DFT results

* trigonal WNbSSe3 in P3m1: LDA (remark: doubtful) DOS near EF (about ±0.4 eV) 0.413 states/eV per atom